Computed values

Q: What does r2SCAN+rVV10 give for MgSn2Te3 (Fddd, orthorhombic)?
A: The electron DOS effective mass is 0.42 m_0, the N_C (300 K) is 6.7e+18 per cm³, the energy separation to the next conduction band is 0.10 eV, the m_h* is 0.32 m_0, the density-of-states mass m_d* for holes is 0.88 m_0 and the valence band effective density of states N_v at 300 K is 2.1e+19 per cm³.

Q: What does DFT (r2SCAN) give for Sr6GaRu2O12 (C2/m)?
A: The average QTAIM atomic volume of Sr is 16.4 Å³, the average QTAIM atomic volume of Ga is 6.7 Å³, the average QTAIM atomic volume of Ru is 9.8 Å³ and the average QTAIM atomic volume of O is 13.6 Å³.

Task: estimate the DFT (r2SCAN) result for La3Y2Ag3 (Immm).
Answer: density of states at the Fermi energy 1.01 per eV per atom

Task: estimate the DFT (r2SCAN) result for Ca2AgF6 (P42/mnm).
Answer: electron DOS effective mass 30 m_0, N_C (300 K) 4e+21 per cm³, energy difference from the first conduction band to the next with the same spin 0.00 eV, density-of-states mass m_d* for holes 38 m_0, valence band effective density of states N_v at 300 K 5.8e+21 per cm³ and separation of the two highest valence bands in the VBM spin channel 0.00 eV